amorphous In-Zn-O with In:Zn = 1:2, O atom (bonded to 2 In and 2 Zn; 3.70 Å from the defect) at an O vacancy (charge 0; the missing O was bonded to 1 In and 3 Zn; nearest metals In at 1.9 Å, Zn at 2.0 Å, Zn at 2.5 Å, Zn at 2.6 Å and Zn at 3.3 Å) | r²SCAN (remark: such values missed their lab check; a learned potential made the glass; the structure isn't a minimum in HSE06; includes a lasting rearrangement of the glass) | ¹⁷O C_Q 2.88 MHz | quadrupolar asymmetry parameter η_Q 0.30
Al(CH₃CH(CH₂)CH₃)2(acac)/RhAl(110) (Al/Rh-terminated), acac: acetylacetonate | detailed balance with unit sticking on optB88-vdW//rev-vdW-DF2 (remark: the same calculation in rev-vdW-DF2 missed its lab check on binding energies) | log10 of the rate constant for desorption in s⁻¹ at 200 °C 1.6 | log10 of the rate constant for desorption in s⁻¹ at 300 °C 5.1 | log10 of the rate constant for desorption in s⁻¹ at 400 °C 7.6
bare TiSi₂(001) in the C54 phase, reaction Hf(NMe2)4 → C8H23HfN4* + H* (by C-H scission; Hf(NMe2)4 = tetrakis(dimethylamido)hafnium) at a full inhibitor layer of 3-hexyne (bound by hexyne → C6H9* + H*; 2.6 per nm²), less one molecule per cell,, 1.57 nm² of surface per supercell | optB88-vdW//r2SCAN+rVV10 (remark: not checked against measurements; the slab has a lower form) | reaction energy from the separated reactants to the adsorbed products -1.80 eV
pristine Cu(111), reaction SiMe3(NEt2) → SiMe3* + NEt2* (SiMe3(NEt2) = (diethylamino)trimethylsilane), A = 0.88 nm², P = 10 Pa | transition-state theory on optB88-vdW//r2SCAN+rVV10 (remark: r2SCAN+rVV10 missed its lab check on sticking probabilities; crowded by its periodic images; the product can fall back, so it assumes a further step that takes 1 s; with estimated vibrations) | log10 of the net rate per site in s⁻¹ at 150 °C, for this reaction in the absence of competing ones -14.8 | log10 of the net rate per site in s⁻¹ at 250 °C, for this reaction in the absence of competing ones -12.1 | log10 of the net rate per site in s⁻¹ at 350 °C, for this reaction in the absence of competing ones -11.2 | log10 of the net rate per site in s⁻¹ at 450 °C, for this reaction in the absence of competing ones -11.5
OH-terminated amorphous SiO₂ (4.1 OH/nm²), reaction O-SiH2I* + H2O → O-SiH2(OH)* + HI (co-reactant's ligand exchange; following O-H* + SiH2I2 → O-SiH2I* + HI; the grafted Si is bonded to one O of the surface), slab model with a 1.45 nm² lateral cell | transition-state theory on r2SCAN+rVV10 (remark: this method missed its lab check on barriers; one patch of a glass that a learned potential made) | log10 of the number of barrier crossings per second per free site from the gas at 1 Torr, 100 °C -0.9 | log10 of the number of barrier crossings per second per free site from the gas at 1 Torr, 200 °C -0.5 | log10 of the number of barrier crossings per second per free site from the gas at 1 Torr, 300 °C -0.3 | log10 of the number of barrier crossings per second per free site from the gas at 1 Torr, 400 °C -0.1 | log₁₀ of the first-order rate constant for reaction from the adsorbed state, in s⁻¹, at 100 °C 3.1 | log₁₀ of the first-order rate constant for reaction from the adsorbed state, in s⁻¹, at 200 °C 4.8
H-covered Si(110) with one adatom bound to each topmost Si, etch step (*Si)(*SiH)SiF2 + HCl(g) → (*Si)SiClF2 + *SiH2 (HCl breaking the Si-Si chain bond; once the site has reacted with 1 HF), simulation box with 1.25 nm² in-plane area | r2SCAN+rVV10 | Si-Cl distance at the transition state (a bond that the reaction forms) 2.60 Å | Si-H distance at the transition state (a bond that the reaction forms) 1.76 Å | chlorine–hydrogen separation in the transition state for the bond that breaks 1.67 Å | TS bond distance of the Si–Si bond cleaved in the reaction 2.69 Å | lower bound on the wavenumber of the unstable (imaginary) mode at the TS 679 cm-1
one Rh atom on freestanding single-layer h-BN with an isolated N monovacancy, adsorbed from above, 71-atom sheet supercell | HSE06+rVV10 on r2SCAN+rVV10 geometries | top filled electronic level, measured from the vacuum level on the side where the atom sits -5.86 eV | bottom empty electronic level, measured from the vacuum level on the side where the atom sits -1.93 eV
an isolated pair of neutral Tc and Lu atoms, lowest electronic state found, spin-unrestricted | scalar-relativistic MP2 (remark: less sure, as one determinant describes the pair poorly; unlike r2SCAN's) | N↑ − N↓ at 1.8 Å separation 0.00